| crystal | space group | system | method | remark | result |
|---|---|---|---|---|---|
| α-cristobalite SiO2(101) slab with 4.9 single Si–OH groups per square nanometer of surface | - | reaction O-W(NtBu)2(NMe2)* + H → O-W(NtBu)2* + HNMe2 (ligand's removal by a hydrogen atom; following O-H* + W(NtBu)2(NMe2)2 → O-W(NtBu)2(NMe2)* + HNMe2; the grafted W is bonded to one O of the surface), slab area 1.63 nm² per cell | HSE06-D3(BJ)//r²SCAN+rVV10 | not checked against measurements; the surface has already gained unpaired spins | activation energy from the adsorbed state 0.41 eV |
| a-Si3N4 surface model with 4.3 NH2 sites and 4.3 NH sites per nm² | - | etch step (*N)SiF3 + HCl(g) → *NH + SiClF3(g) (HCl breaking the last Si-N back bond; once the site has reacted with 2 HF), Si center with bond distances of 1.57, 1.58 and 1.59 Å to F and 1.68 Å to N before reaction, 1.68 Å bond cleaved, 1.16 nm² simulation cell | RPBE//r²SCAN+rVV10 | not checked against measurements; one patch of a glass that a learned potential made; one site of one small amorphous model; the reference surface relaxed to a lower form; the surface is metastable, as it has a lower form | energy of reaction for the most favourable site examined, with reactants and products at infinite separation -0.92 eV |
| HfN | Fm-3m, No. 225 | freestanding [111]-oriented nanowire, 0.61 nm in diameter,, wire stoichiometry Hf10N10, 20 atoms in the 1D unit cell, temperature 300 K, axial current flow | PBEsol on rescaled r²SCAN geometries | not checked against measurements; partly reconstructed from the ideal cut; another spin state competes | Sharvin conductance at a Fermi-level offset of -0.2 eV 0.494 G₀; Sharvin conductance at a Fermi-level offset of -0.1 eV 0.227 G₀; Sharvin conductance at a Fermi-level offset of +0.1 eV 0.362 G₀; Sharvin conductance at a Fermi-level offset of +0.2 eV 0.779 G₀ |
| a-In-Zn-O (cation ratio In:Zn = 1:5) | - | O atom (bonded to 4 Zn at 1.93 to 2.07 Å), no defects, quench #5 | r2SCAN | such values missed their lab check; a learned potential made the glass | oxygen-17 quadrupolar coupling C_Q 2.61 MHz; asymmetry ηQ of the quadrupole coupling tensor 0.48 |
| otherwise H-terminated InN(0001)-(2×2) with N adatoms | - | reaction OH* + H* → H2O(g) (recombinative desorption) at an adatom and the nearest rest atom (N-H and In-OH), periodic surface cell, 1.30 nm² | HSE06-D3(BJ)//r²SCAN+rVV10 | not checked against measurements; a structure isn't fully relaxed | reaction energy to the separated products 3.20 eV; product desorption energy 0.78 eV |
| decomposition of adsorbed SiCl4 to adsorbed SiCl3 and adsorbed Cl on silicon-terminated NiSi2(111) with 13.0 preadsorbed silicon atoms per square nanometer | - | cell cross-section 1.15 nm^2 | harmonic transition-state theory on optB88-vdW//rev-vdW-DF2 | the same calculation in rev-vdW-DF2 missed its lab check on clean surfaces' barriers; the surface itself rearranges; the saddle is mainly another motion than the bond's breaking | log10 of the reverse rate constant in s⁻¹ at 300 °C, per site at unit coverages -2.7 |
| Ir-on-Ir(100) thermal ALD (Ir(hfac)(CO)2 → N2H4) | - | doses: 10 Pa for 2 s then 100 Pa for 10 s, with 5 s purges, hfac: hexafluoroacetylacetonate | a mean-field microkinetic model on rev-vdW-DF2 (worse than guessing on published processes) | this model missed its lab check; the model has no sink for the precursor's carbon, so any that stays limits growth; rests on which adsorbates are assumed to crowd each other; the precursor may go on decomposing, so the real window may end far lower; the film may be impure | lower limit of the ALD temperature window (scanned from 50 to 400 °C) 325 °C |
| a-Ga-Zn-O (cation ratio Ga:Zn = 2:1) | - | Zn atom (bonded to 4 O; 3.93 Å from the defect) at an O vacancy (charge 0; the missing O was bonded to 2 Ga and 1 Zn; nearest metals Ga at 1.4 Å, Ga at 1.7 Å, Zn at 2.3 Å, Ga at 3.1 Å and Ga at 3.1 Å) | r2SCAN | such values missed their lab check; a learned potential made the glass | ⁶⁷Zn quadrupole coupling constant (C_Q) 20.9 MHz; asymmetry ηQ of the quadrupole coupling tensor 0.33 |
| hydroxylated anatase TiO2(001), with 4.7 terminal OH per nm² | - | surface Ti atom (bonded to 5 O, and to O of the adsorbate; 1.6 Å below the adsorbate-free surface's top heavy atom) beside intact adsorbed O3, coverage 0.78 per nm² | r²SCAN ΔSCF on r²SCAN+rVV10 geometries | the real surface's full reconstruction is left out; less sure for a transition metal in a compound | ΔBE(Ti 2p3/2) vs. the substrate peak -0.03 eV; Ti 2p3/2 BE shift from the substrate line (initial-state part only) -0.22 eV; final-state contribution to the Ti 2p3/2 core-level shift relative to the substrate peak 0.19 eV |
| gaseous HfCp(OMe)3 | - | name: (cyclopentadienyl)trimethoxohafnium | G0W0@ωB97X-D3(BJ)//ωB97X-D3(BJ) | not checked against measurements | binding energy of occupied level 1 counted down from the HOMO, degenerate levels counted once 9.0 eV; binding energy of occupied level 2 counted down from the HOMO, degenerate levels counted once 9.7 eV; binding energy of occupied level 3 counted down from the HOMO, degenerate levels counted once 10.0 eV; binding energy of occupied level 4 counted down from the HOMO, degenerate levels counted once 10.8 eV; binding energy of occupied level 5 counted down from the HOMO, degenerate levels counted once 13.3 eV; binding energy of occupied level 6 counted down from the HOMO, degenerate levels counted once 13.4 eV |
| Ge vacancy near the GeO2/Ge(001) interface | - | site in the amorphous GeO2 film, 0.1 Å off interface 2, bonds to 1 germanium and 3 oxygen | HSE06 | one site in one model; one charge is only metastable; includes a wider rearrangement of the stack; the carrier is trapped on other atoms nearby; not converged with the cell's size; this method missed its lab check; includes rebonding | vertical transition level relative to the Ge valence band maximum, q = +1 → 0 0.43 eV; E(q = 0, geometry of q = +1) − E(q = 0, relaxed geometry) 1.29 eV; total mass-weighted displacement, +1/0 21.0 amu^½ Å |
| hydroxylated α-Al2O3(0001), with 15.3 bridging OH per nm² | - | band of the O-H stretch of weakly hydrogen-bonded OH bonded to two Al (2 modes per cell) at the reacting site after the step O-H* + HfCl4 → O-HfCl3* + HCl, 1.4 nm² cell | PBEsol | the product may have lower forms | avg. bond length (stretching bonds) 0.978 angstrom |
| TiSi | Pnma | He migration by the interstitial mechanism, at the highest saddle for diffusion along [010], He next to 2 Ti and 2 Si | r2SCAN | - | nearest He–Ti separation 1.77 angstrom; nearest He–Si separation 2.19 angstrom; separation of the helium atom from the closest ideal He-neighboring titanium lattice site 1.60 angstrom; He jump distance 1.81 angstrom |
| RuSi | Pm-3m | Cd migration by the vacancy mechanism, on Ru's site, paired with a vacancy of Ru | r2SCAN | not checked against measurements; may not be converged with the cell's size | binding energy of the solute–vacancy pair (positive values mean binding) 0.37 eV |
| monoclinic HfO2 | P21/c, No. 14 | Lu-W pair (Lu_{Hf}–W_{Hf}), q = 0, S = 1/2, approximately C1 symmetry | r²SCAN on HSE06 geometries | - | spin population summed over all Hf atoms 0.04 electrons; spin population summed over all Lu atoms 0.00 electrons; spin population summed over all O atoms 0.22 electrons; spin population summed over all W atoms 0.74 electrons |
| an O vacancy with added 2 H near the interface of amorphous HfO2 on amorphous SiO2 (model 2) | - | 0.3 Å into the amorphous HfO2 from interface 1 | HISS | one site in one model; includes a wider rearrangement of the stack; its depth differs with its charge; the same calculation in HSE06 missed its lab check | Fermi level above the amorphous HfO2 VBM at which charge states +2 and 0 have equal formation energy 3.82 eV |
| amorphous Hf2Si2O5N2 with one added Rh atom | - | cell average, taking the minimum-energy configuration from each cell | r2SCAN | not checked against measurements; a learned potential made the glass; charge or spin leaves the guest in some cells | (3+/2+) CTL above the VBM 0.84 eV |
| a-In-Ga-O (cation ratio In:Ga = 1:5) | - | O atom (bonded to 3 Ga; 2.62 Å from the defect) at interstitial H (charge +1; as a hydroxyl; nearest metals Ga at 2.5 Å, In at 2.6 Å, Ga at 2.6 Å, In at 2.6 Å and Ga at 2.7 Å) | r2SCAN | not checked against measurements; a learned potential made the glass; without the cell's charged background, about 0.2 eV higher per unit of positive charge; with the core hole its sign may differ | initial-state contribution to the O 1s binding energy shift from the average over O atoms in the defect-free film 0.09 eV; O 1s BE shift (initial state only, same atom, defective minus pristine) 0.20 eV |
| AlV2C | P63/mmc, No. 194 | Na diffusion by exchange with a vacancy, on the Al sublattice, in a pair with one Al vacancy | r2SCAN | this method missed its lab check | diffusion activation energy at constant vacancy concentration 0.92 eV |
| subsurface interstitial F under the Si/Ti-terminated Ti5Si3(0001) surface | - | 2.1 F atoms/nm², most stable site 2.15 to 4.3 Å deep | BEEF-vdW on rescaled rev-vdW-DF2 geometries | the same calculation in rev-vdW-DF2 missed its lab check on pure metals; reference state: not fully relaxed | energy with respect to surface-adsorbed F 1.28 eV |
| N2H4 on Ru(0001) with 3.1 Me-amd nm⁻² preadsorbed | - | 1.59 nm² cell, Me-amd: N,N'-dimethylacetamidinate | RPBE//rev-vdW-DF2 | the same calculation in rev-vdW-DF2 missed its lab check on clean surfaces | adsorption energy, with more negative values meaning stronger binding 0.62 eV |
| amorphous In-Zn oxide (In:Zn = 5:1) | - | O atom (bonded to 3 In; 3.54 Å from the defect) at an O vacancy holding one H (charge +1; as H on metal; the missing O was bonded to 2 In and 2 Zn; nearest metals Zn at 1.9 Å, In at 2.2 Å, In at 2.3 Å, Zn at 2.7 Å and In at 3.8 Å) | r2SCAN | not checked against measurements; a learned potential made the glass; without the cell's charged background, about 0.2 eV higher per unit of positive charge; with the core hole its sign may differ | initial-state contribution to the O 1s binding energy shift from the average over O atoms in the defect-free film -0.44 eV; O 1s BE shift (initial state only, same atom, defective minus pristine) 0.07 eV |
| the aqueous equilibrium [Ti(H2O)6]³⁺ + HPO4²⁻ ⇌ [Ti(H2PO4)(OH)(H2O)4]⁺ + H2O | - | ligand, in any protonation state: phosphate | PBE0-D3(BJ)/SMD//B3LYP-D4 with 12 explicit outer waters | the same calculation in ωB97M-V/SMD missed its lab check; the method's mean absolute error on like measurements is 3.3 log units | log10 of the stability constant at 25 °C 5.7 |
| (2×1) oxygen-covered W(110) surface at half-monolayer coverage in threefold sites | - | reaction SiH3(NiPr2) → SiH3* + NiPr2* (dissociative adsorption), periodic surface cell, 1.13 nm² | RPBE//r²SCAN+rVV10 | not checked against measurements | adsorption energy before reaction (negative if bound) 0.22 eV; energy change on going from the separated reactants to the product 1.99 eV; best-site reaction energy, separated reactants to product (best of the sites found) 1.03 eV |
| the gas-phase dissociative ionization e⁻ + SiCpCl3 → SiCl3 + Cp⁺ + 2 e⁻ | - | - | CCSD(T)//ωB97X-D3(BJ) | not checked against measurements | thermodynamic threshold energy at 0 K 11.69 eV |
| SiH4 adsorbed on silicon-terminated IrSi(011) (lattice axes b < a < c) with a precoverage of 5.7 F per nm² | - | cell cross-section 1.57 nm^2 | optB88-vdW//rev-vdW-DF2 | the same calculation in rev-vdW-DF2 missed its lab check on clean surfaces; the surface itself rearranges; an adsorbed state may be short-lived; it may split as it lands; the layer has a lower arrangement that the search missed | adsorption energy, with more negative values meaning stronger binding -0.58 eV |
| N_O near the SiO2/GaN polar-face interfaces | - | interface 2 between GaN (N face, (000-1)) and amorphous SiO2, 6.0 Å into the SiO2, 2 Si nearest neighbours | HSE06 | one site in one model; includes a wider rearrangement of the stack; not converged with the cell's size; this method missed its lab check; includes rebonding | total mass-weighted displacement, +2/0 15.7 amu^½ Å |
| pristine Mo(110) | - | C atom (in C5H5Co; bonded to H, 2 C and Co; one of 5 alike) of the adsorbed product of the step CoCp2 → Co(C5H5)* + C5H5*, areal coverage of 0.89 per square nanometer | PBEsol ΔSCF on r²SCAN+rVV10 geometries | its lab check passed, but had no case like this; the product may have lower forms | C 1s core-level binding energy relative to EF (calibrated against one experimental peak) 284.61 eV |
| monoclinic ZrO2 | - | Ga-N pair (Ga_{Zr}–N_{O}), charge +1, spin 1/2, on the O site with 3 Zr at a mean 2.09 Å, about C1 symmetry, nucleus: Zr with 7 O at 2.02 to 2.37 Å, 3.29 Å from the atom with the most spin | DD-PBE0 on HSE06 geometries | this charge is never the stable one | CQ(⁹¹Zr) 38.5 MHz; site spin magnetisation (Voronoi-cell integration) 0.009 electrons |
| gas-phase protonolysis CpRh(C2H4)2 + CH3CH2OH → Rh(CH3CH2O)(C2H4)2 + CpH | - | - | PBE0-D3(BJ)//ωB97X-D3(BJ) | the same calculation in ωB97M-V missed its lab check on activation energies; the saddle lies below the separated products | Δ‡H at 298 K (singlet PES, referenced to separated reactants) 122.0 kJ mol⁻¹ |
| Al3Nb | I4/mmm, No. 139 | P diffusing interstitially, parallel to the (001) plane, where diffusion is fastest, p(P2) = 1 bar, dilute limit, compound formation neglected | RPBE + harmonic transition-state theory on rescaled r²SCAN geometries and vibrations | not checked against measurements | log10 permeability in atoms/(m·s) at 100 °C -34.2; log10 permeability in atoms/(m·s) at 400 °C -11.1; log10 permeability in atoms/(m·s) at 800 °C -0.3 |
| a regular As-As bond near the interface of Al2O3 on As-terminated GaAs(001) | - | 1.0 Å into the GaAs from interface 1, the upper As-terminated (001) face of GaAs against Al2O3, total charge 0, reaction: As-As + NH3 → As-NH2 + H-As | r2SCAN | one path at one site in one model; the products have a lower arrangement; not checked against measurements | EFS relative to neutral site + NH3(g) 1.18 eV |